chalcopyrite MgSnAs2 (space group I-42d), at 600 K | r2SCAN+rVV10 | frequency below which phonons contribute 50% of κL 34 cm-1 | frequency below which phonons contribute 90% of κL 86 cm-1